Compound & Space group & Theory & Formation enthalpy [eV per atom] \\
\hline
cubic Sn$_4$GeC$_3$ & P-43m, cubic & PET-MAD-S 1.6 (machine-learned potential) & 0.8 \\
monoclinic ordered In$_{0.4}$Ga$_{0.4}$Al$_{0.2}$As$_{0.6}$P$_{0.4}$ & Cm, monoclinic & SevenNet-l3i5 (machine-learned potential) & -0.3 \\